{"compound": "bilayer of BiTeBr (Te-Bi-Br from the bottom) sliding from AbC AbC to AbC BcA stacking", "system": "stacking written from the bottom layer up, anion sites capitalized", "method": "LDA", "remark": "not checked against measurements", "lattice constant set equal to that of the freestanding monolayer [Å]": 4.211, "change in electrostatic potential difference across the slab (vacuum above minus vacuum below) [mV]": 35.1, "magnitude of ΔP_2D/2 on switching (out-of-plane dipole per unit area) [pC/m]": 0.155, "sliding barrier starting from the AbC AbC stacking configuration [meV per unit cell]": 29.28, "sliding energy barrier per unit area, starting from AbC AbC stacking [meV/Å^2]": 1.906, "sliding barrier out of AbC BcA stacking [meV per unit cell]": 14.94}
{"compound": "bare Mo(110)", "system": "band of the wag of CH2 bonded to C and Ru (the lower in wavenumber of 2 such; one mode per cell) at the reacting site after the step Ru(dmbd)(CO)3 → Ru(dmbd)(CO)2* + CO* (dmbd = 2,3-dimethylbutadiene), 1.1 nm² cell", "method": "r²SCAN+rVV10", "remark": "not checked against measurements; the product may have lower forms", "infrared band strength per cell for out-of-plane polarisation [km/mol]": 0.0}
{"compound": "AlAs (F-43m) with Se on 6.25% of the As sites (1.4×10²¹ cm⁻³)", "system": "periodic array of neutral dopants, at the undoped r2SCAN lattice, no spin-orbit coupling", "method": "HSE06 on r²SCAN geometries", "remark": "this method missed its lab check", "Fermi energy E_F above the valence-band maximum (VBM) [eV]": 2.590, "electron optical mass [m0]": 0.416, "plasma energy E_p without background dielectric screening [eV]": 2.13}
{"compound": "the aqueous cleavage of the Si-C bond of Si(OH)3-CH3 (a cluster model of a low-k organosilicate) by F⁻", "system": "4 further explicit waters, etchant at 1 mol/L, an alternative to the lowest path found, dissociative path", "method": "ωB97M-V/C-PCM//B3LYP-D4", "remark": "this method missed its lab check; rough, as a constrained structure stands in for a saddle", "activation free energy at 25 °C (largest rise from the reactants or any earlier minimum) [kJ mol⁻¹]": 197.6}
{"compound": "orthorhombic rhodium silicide", "space_group": "#62", "system": "Sn_Rh", "method": "r²SCAN", "remark": "not checked against measurements", "dissolution energy of Sn with elemental bulk Sn and Rh as reference states [eV]": 3.43}
{"compound": "fluorinated α-phase Al₂O₃(0001) with 10.2 F per square nanometre", "system": "ligand transfer F* + BCl3 → Cl* + BFCl2, which hands Cl to a top Al atom (originally bonded to 2 O and 2 F; already with 1 Cl in place of as many F), cell area 1.37 nm²", "method": "transition-state theory on RPBE//r²SCAN+rVV10", "remark": "r2SCAN+rVV10 missed its lab check on barriers; a lower path may exist; the saddle may be that of another motion; the starting surface has a lower form; this method's largest rise lies between other states", "lg(r/s⁻¹) per free surface site at 150 °C, starting from the gas at a pressure of 1 Torr": -33.8, "lg(r/s⁻¹) per free surface site at 250 °C, starting from the gas at a pressure of 1 Torr": -27.3, "lg(r/s⁻¹) per free surface site at 350 °C, starting from the gas at a pressure of 1 Torr": -22.8}
{"compound": "hydroxylated MgO(111), with 13.1 bridging OH per nm²", "system": "reaction O-H* + Si2Cl6 → O-Si(SiCl3)Cl2* + HCl (first ligand exchange; SiCl3 = trichlorosilyl), simulation cell of area 0.91 nm²", "method": "HSE06-D3(BJ)//r²SCAN+rVV10", "remark": "not checked against measurements", "net energy change from isolated reactants to isolated products [eV]": -1.58, "pre-desorption reaction energy E_rxn (vs. separated reactants) [eV]": -1.89, "gaseous product desorption energy [eV]": 0.31}
{"compound": "hydroxylated monoclinic HfO2(-111), with 2.3 terminal OH and 2.3 bridging OH per nm²", "system": "band of the C-H stretch of CH2 bonded to C and Ga (mixed with the C-H stretch of CH3 bonded to C; the higher in wavenumber of 2 such; one mode per cell) at the reacting site after the step O-H* + GaEt3 → O-GaEt2* + C2H6, 1.3 nm² cell", "method": "rev-vdW-DF2", "remark": "not checked against measurements; the product may have lower forms", "infrared band strength per cell for out-of-plane polarisation [km/mol]": 0.1}
{"compound": "w-aluminum nitride", "system": "Ge_Al–Mg_Al complex, charge +1, spin 1/2, about Cs symmetry, nucleus: N with 4 Al at 1.88 to 1.90 Å, 2.9 Å from the atom with the most spin", "method": "PBEsol on HSE06 geometries", "isotropic part of the nitrogen-14 hyperfine tensor [MHz]": 1.38, "axial part b of the ¹⁴N hyperfine interaction (A∥ = a_iso + 2b) [MHz]": 3.11, "¹⁴N NQCC [MHz]": 0.35, "integrated spin magnetization in the atom's Voronoi volume [electrons]": 0.059}
{"compound": "clean β-Si₃N₄(0001) surface", "system": "band of the C-H stretch of CH3 bonded to two Si (the 3rd highest in wavenumber of 3 such; one mode per cell) at the reacting site after the step SiMe3(NMe2) → SiMe3* + NMe2*, simulation cell of 1.5 nm²", "method": "r²SCAN+rVV10", "remark": "such values missed their lab check in r2SCAN+rVV10; the product may have lower forms", "harmonic frequency ω [1/cm]": 2576, "anharmonic frequency (Morse estimate) [1/cm]": 2362, "vibrational wavenumber in the harmonic approximation with hydrogen exchanged for deuterium [1/cm]": 1870}
{"compound": "clean Ge(100)-p(2×2) surface with asymmetric dimers", "system": "O atom (in C5O5W; bonded to C; 5.1 Å above the adsorbate-free surface's top heavy atom) of reacted W(CO)6 (split into C5O5W (on Ge) and CO (on Ge)), θ = 0.78 nm⁻²", "method": "r²SCAN on r²SCAN+rVV10 geometries", "remark": "other products may be lower", "ground-state QTAIM charge of O [e]": -1.14}
{"compound": "amorphous GaF₃ (a-GaF₃)", "system": "ligand transfer F* + Sn(acac)2 → acac* + SnF(acac), which hands acac to a top Ga atom (originally bonded to 5 F), cell area 1.39 nm²", "method": "rev-vdW-DF2//r²SCAN+rVV10", "remark": "r2SCAN+rVV10 missed its lab check on barriers; a lower path may exist; one site of one small amorphous model", "intrinsic activation energy (relative to the adsorbed reactant) [eV]": 0.65, "TS energy relative to separated reactants [eV]": -0.86, "reverse barrier height referenced to the adsorbed products [eV]": 1.07}
{"compound": "amorphous indium gallium oxide with an atomic In:Ga ratio of 1:2", "system": "O atom (neighbours Ga at 1.87 Å (which has 4 O), Ga at 1.89 Å (4 O), Ga at 1.93 Å (4 O); 1.67 Å from the defect) at an O vacancy (charge +2; the missing O was bonded to 1 In and 2 Ga; nearest metals Ga at 2.0 Å, Ga at 2.1 Å, In at 2.2 Å, Ga at 3.3 Å and Ga at 3.5 Å)", "method": "LAK ΔSCF on r²SCAN geometries", "remark": "not checked against measurements; a learned potential made the glass; without the cell's charged background, about 0.2 eV higher per unit of positive charge", "O 1s chemical shift in binding energy, referenced to the average of all O sites in the defect-free film [eV]": 1.14}
{"compound": "α-cristobalite SiO2(101) with 4.9 single silanols per nm²", "system": "band of the Si-O stretch of OH bonded to Si (mixed with the motion of the slab's own bonds; one mode per cell) at the reacting site before the step O-HfCl3* + MeOH → O-HfCl2(OMe)* + HCl (earlier: HfCl4 binds at O-H and loses Cl as HCl), 1.6 nm² cell", "method": "r²SCAN+rVV10", "remark": "not checked against measurements", "infrared band strength per cell for out-of-plane polarisation [km/mol]": 10}
{"compound": "gas-phase ion-pair formation e⁻ + Fe(C6H6)(C4H6) → Fe(C6H6)⁻ + 1,3-C4H6⁺ + e⁻", "system": "ligand: butadiene", "method": "PBE0-D3(BJ)//ωB97X-D3(BJ)", "remark": "not checked against measurements; the double hybrid and the other functionals disagree; a ground state's spin is unsure", "thermodynamic threshold (T = 0 K) [eV]": 10.30}
{"compound": "amorphous indium zinc oxide with an atomic In:Zn ratio of 1:1", "system": "In atom (bonded to 5 O; 3.39 Å from the defect) at an O vacancy with one H 3.6 Å away (charge -1; as H on metal; the missing O was bonded to 1 In and 3 Zn; the metals nearest to the vacant site are In at 2.0 Å, Zn at 2.1 Å, In at 2.4 Å, In at 2.6 Å and Zn at 3.1 Å)", "method": "HSE06 on r²SCAN geometries", "remark": "such values missed their lab check, which had only other elements; a learned potential made the glass; it may ionize in a larger cell; metals trap two of the electrons, and in HSE06 such forms are almost never as stable as charge +1", "¹¹⁵In quadrupolar coupling constant C_Q [MHz]": 255}
{"compound": "cubic gallium arsenide", "system": "Si_As–Si_As complex, charge -1, spin 1/2, about C2v symmetry, nucleus: Ga with 1 Si at 2.41 Å and 3 As at 2.46 to 2.49 Å, 2.41 Å from the atom with the most spin, mean of 2 alike", "method": "PBEsol on HSE06 geometries", "remark": "probably depends on the cell's size", "integrated spin magnetization in the atom's Voronoi volume [electrons]": 0.031}
{"compound": "Si(111), with one CH3 on each top Si atom", "system": "F atom (bonded to C of the surface) of reacted ClF3 (split into ClF (with no bond to the surface), CH3F (with CH3 from the slab, with no bond to the surface) and F (on Si)), coverage 0.87 per nm²", "method": "r²SCAN ΔSCF on r²SCAN+rVV10 geometries", "remark": "not checked against measurements; other products may be lower; less sure, as electrons probably drifted into a level that the hole pulls down", "core-level F 1s binding-energy shift relative to F bonded to Cl in gaseous ClF₃, a mean over 3 such atoms [eV]": -1.70, "final-state component of the F 1s core-level shift (CLS) vs. F bonded to Cl in gas-phase ClF₃, mean of 3 such atoms [eV]": -0.41}
{"compound": "interstitial N near the interface of amorphous Al2O3 on amorphous InGaZn4O7", "system": "1.7 Å into the amorphous InGaZn4O7 from interface 1, bonded to 1 Al + 2 O at charge +3, bonded to 1 O + 3 Zn at charge -1", "method": "r²SCAN", "remark": "one site in one model; not converged with the cell's size; its depth differs with its charge; the same calculation in HSE06 missed its lab check", "U_eff (q = +2) [eV]": 1.39, "U_eff (q = +1) [eV]": -0.54}
{"compound": "HF₂⁻-induced splitting of Ge(OGeH₃)₂(OH)-OGeH₃ (GeO₂ model cluster) at its Ge–O bond under aqueous conditions", "system": "3 additional explicit water molecules, 1 M etchant, associative mechanism", "method": "ωB97M-V/SMD//B3LYP-D4", "remark": "this method missed its lab check; the vibrations don't confirm a saddle", "relative free energy of the second transition structure (H transfer) at 25 °C, with the sum of the isolated reactants set to zero [kJ mol⁻¹]": 17.5}
{"compound": "*Ta(CH₃)₃Cl₂ decomposition to *Ta(CH₃)₂Cl₂ + *CH₃ over the Al-terminated (110) facet of Al₃Ta already covered by 17.9 Ta adatoms per nm²", "system": "A = 1.4 nm²", "method": "harmonic transition-state theory on rev-vdW-DF2", "remark": "this method missed its lab check on clean surfaces' barriers; it may split as it lands; may be too fast, as any rise to the separated fragments isn't counted; DFT didn't follow the whole path; further bonds break past the saddle", "log10 of the forward rate coefficient in s⁻¹ at 200 °C": 9.0, "log10 of the forward rate coefficient in s⁻¹ at 300 °C": 9.6, "log10 of the forward rate coefficient in s⁻¹ at 400 °C": 10.1}
{"compound": "hexagonal gallium nitride", "system": "Auᵢ, charge 0, spin 1/2, about C1 symmetry, nucleus: N with 4 Ga at 1.93 to 1.98 Å, 3.08 Å from the atom with the most spin", "method": "r²SCAN on HSE06 geometries", "remark": "the sign means little, as η is near 1", "¹⁴N NQCC [MHz]": -0.47}
{"compound": "amorphous InGaZnO₄ with a surface OH density of 6.9 nm⁻²", "system": "surface Ga atom (bonded to 3 O, and to N of the adsorbate; 1.2 Å below the adsorbate-free surface's top heavy atom) beside the adsorbed product of the step O-Ti(NMe2)3* + H2O → O-Ti(NMe2)2(OH)* + HNMe2 (earlier: Ti(NMe2)4 binds at O-H and loses NMe2 as HNMe2), θ = 0.86 nm⁻²", "method": "PBEsol ΔSCF on r²SCAN+rVV10 geometries", "remark": "its lab check passed, but had no case like this; one small patch, and a learned potential made the glass; the surface is metastable, as it has a lower form; the product may have lower forms", "Ga 2p3/2 chemical shift referenced to the substrate's own Ga 2p3/2 line [eV]": 0.26}
{"compound": "macedonite (lead titanate)", "system": "Ruᵢ", "method": "HSE06", "remark": "a lower state may be missing; this method missed its lab check on levels", "luminescence band width at 300 K for capture of an electron by the defect with charge +2 [eV]": 0.45}
{"compound": "hydrogenated amorphous silicon carbonitride (SiCN:H) with 21% H (modelled as Si46N32C26H28)", "system": "reaction Si-N + HCl → Si-Cl + H-N of one molecule with one Si-N bond, lowest found in a search over such bonds", "method": "rev-vdW-DF2 on r²SCAN+rVV10 geometries", "remark": "the same calculation in r2SCAN+rVV10 missed its lab check on reaction energies; the glass is a bond-switching model; this glass's gap and easiest reactions may be those of defects", "overall reaction energy from the free gas molecule and guest-free glass to the product (negative if downhill) [eV]": -1.35}
{"compound": "amorphous indium gallium zinc oxide with an atomic ratio of In:Ga:Zn = 3:2:1", "system": "O atom (bonded to 1 In, 1 Ga and 1 Zn; 3.45 Å from the defect) at interstitial H (charge -1; as a hydroxyl; nearest metals Ga at 2.6 Å, In at 2.7 Å, In at 2.8 Å, In at 3.0 Å and In at 3.4 Å)", "method": "HSE06 on r²SCAN geometries", "remark": "such values missed their lab check; a learned potential made the glass; it may ionize in a larger cell; metals trap two of the electrons, and in HSE06 such forms are almost never as stable as charge +1", "¹⁷O NMR quadrupolar coupling parameter C_Q [MHz]": -5.77}
{"compound": "adsorbed Cl atom on the Si-terminated NbSi₂(10-12) surface precovered with 3.9 SiCl/nm²", "system": "A = 1.53 nm²", "method": "r²SCAN+rVV10//rev-vdW-DF2", "remark": "the same calculation in rev-vdW-DF2 missed its lab check on clean surfaces", "chemisorption or physisorption energy (negative if bound) [eV]": -3.43, "adsorption energy penalty vs. the clean surface (positive = weaker binding) [eV]": 0.38}
{"compound": "a Si vacancy near the interface of SiO2 on Si0.5Ge0.5(001) strained to Si", "system": "7.9 Å into the Si0.5Ge0.5 from interface 1, at a site bonded to 2 Ge + 2 Si", "method": "r²SCAN", "remark": "one site in one model; the same calculation in HSE06 missed its lab check", "U_eff (q = 0) [eV]": 0.57, "U_eff (q = -1) [eV]": 0.30}
{"compound": "cubic gallium phosphide", "space_group": "#216", "system": "carbon replacing phosphorus at the gallium core of the Lomer edge dislocation, Burgers vector 1/2⟨110⟩, line along ⟨110⟩, glide plane (001), core structure: 5/7 ring, one defect per 15.4 Å of line", "method": "HSE06 on r²SCAN geometries", "remark": "the same calculation in r2SCAN missed its lab check in Si; includes the potential of a charged line, which depends on the cell; the crystal between the cell's cores is strongly sheared", "segregation energy to the dislocation with E_F at VBM + 0.5 eV, sign chosen so that positive means attraction [eV]": 0.95, "segregation energy to the dislocation with E_F at VBM + 1.59 eV, sign chosen so that positive means attraction [eV]": 0.21}
{"compound": "vacant O site near the interface of orthorhombic-phase Hf₀.₅Zr₀.₅O₂(100) on amorphous Al₂O₃", "system": "in the amorphous Al₂O₃, 0.0 Å away from interface 1", "method": "r²SCAN", "remark": "one site in one model; one charge is only metastable; the glass itself may hold the carrier; the same calculation in HSE06 missed its lab check", "(0/-1) charge transition level above the VBM of orthorhombic Hf₀.₅Zr₀.₅O₂ [eV]": 4.50}
{"compound": "cleavage of the Si–O bond by H₃PO₄ in water for the Si(OH)₂F-OSi(OH)₃ cluster model of SiO₂", "system": "4 additional explicit water molecules, 1 M etchant, associative mechanism", "method": "B3LYP-D4/C-PCM", "remark": "this method missed its lab check", "rise in G at 25 °C evaluated between the same two points as the ωB97M-V barrier [kJ mol⁻¹]": 41.6}
{"compound": "sulfur vacancy with an added fluorine atom near the interface of amorphous HfO₂ deposited on monolayer WS₂", "system": "1.5 Å from interface 1 in monolayer WS₂", "method": "HSE06+D3(BJ)", "remark": "one site in one model", "total spin moment in charge state -1 [Bohr magnetons]": 0.00, "nearest-neighbour distance of the F atom (F–W), q = -1 [Å]": 2.131, "IAO-based partial atomic charge on F at total charge -1 [e]": -0.52}